Computed values

Rb2TeSeS4 in P1, No. 1, -1.2% uniaxial strain along [001] by HSE06 => volume 32.5 Å³ per atom
Rh7Tl in Fm-3m by HSE06 => lowest optical phonon at the zone centre (negative if imaginary) 81.84 cm⁻¹
monoclinic LaScO$_{3}$ in P2/c, monoclinic by SevenNet-0 (machine-learned potential) => formation energy -3.42 eV per atom
tetragonal CsLaSn$_{2}$O$_{6}$ in P4/mmm, tetragonal, -1.5% axial strain along [001] at fixed cross-section by r2SCAN => energy relative to the unstrained cell 3.613 meV/atom, uniaxial stress, positive in tension -5.091 GPa
Y2TaNbSn2 in P-4m2 by HISS => volume 23.7 Å³ per atom
orthorhombic In$_{2}$TaPO$_{8}$ in Cmmm, orthorhombic, at 6 GPa by r2SCAN => theoretical smallest direct gap 1.953 eV
hexagonal BaYSi$_{4}$ in P6/mmm, hexagonal by LDA => theoretical band gap 0.00 eV
rhombohedral TlAgMnSnI$_{6}$ in R3, rhombohedral by PBEsol => formation energy -0.53 eV per atom
cubic Cd$_{7}$Al in Fm-3m, cubic by r2SCAN => density 7.963 g/cm³, mean distance to the nearest neighbour 3.107 Å, lattice constant a 8.789 Å, mean distance from the Cd site to its 12 nearest neighbours 3.107 Å
Sc2AgGa2 in P4/mbm by HISS => theoretical band gap 0.00 eV
In2CuMnS4 in Pmm2 by r2SCAN (remark: doubtful: it includes the strain energy of another functional's geometry) => energy relative to the I-42m order 3.824 meV/atom
orthorhombic Sr$_{2}$Pd$_{2}$Al in Fdd2, orthorhombic, +1% isotropic strain within the (001) plane by PBEsol => theoretical band gap 0.00 eV
tetragonal Mn$_{2}$RuAuSb$_{2}$ in P-4m2, tetragonal, +1% [110] uniaxial strain by rMS-RPBEl => net magnetic moment 1.29 μB per atom
rhombohedral Sc$_{3}$VRu$_{4}$ in R-3m, rhombohedral, +0.75% isotropic strain within the (0001) plane by r2SCAN => volume 15.6 Å³ per atom
TaMoIr2Co4 in Amm2 by HSE06 (remark: doubtful: the cell isn't fully relaxed) => volume 13.7 Å³ per atom
monoclinic SnGe$_{5}$SeTe$_{5}$ in Cm, monoclinic, +3% [001] uniaxial strain by r2SCAN (remark: doubtful: the cells may differ in a second way, such as a distortion that only some of them made, so their differences needn't come from the stated change) => mean transverse strain -2.567 %